* Au$_{2}$Sc (space group I4/mmm): r2SCAN, from the optical spectrum Drude plasma frequency 4.61 eV
* OsSb$_{4}$ (space group C2/m): HSE06 calculated bandgap 0.39 eV